{"compound": "tetragonal HfPt8", "space_group": "#139", "system": "(100) slab, 16.8 Å film", "method": "HSE", "calculated electronic band gap [eV]": 0.00}
{"compound": "rhombohedral CdMgS6Zn4", "space_group": "#160", "system": "indium substituting for cadmium, 1 in 4", "method": "HSE", "calculated maximum gap around the Fermi energy [eV]": 2.185, "calculated E_gap (HOMO-LUMO) [eV]": 0.000}